formula	symmetry	theory	remark	heat of formation [eV/atom]
MnGaAl	P42/mmc	HSE06 hybrid DFT	doubtful	0.01
orthorhombic Lu₂Pd₂Ge	#71	OFR2	-	-0.84
tetragonal SrRhSi₆	#123	WC	-	-0.34
AlSiS	R-3m	r²SCAN+rVV10	-	-0.71
tetragonal CoNiCd₂	#123	SevenNet-0 (machine-learned potential)	doubtful: it relaxed to a cell whose proportions differ from the given one's by over 8%	0.25
Cd2Sc2O5	R3m	DFT-LDA	doubtful: it includes the strain energy of another functional's geometry	-2.63
cubic Sc₄N₃	#221	PET-MAD-S 1.6 (machine-learned potential)	-	-1.89
tetragonal V₂NiSi₂	#127	r²SCAN-L	-	-0.38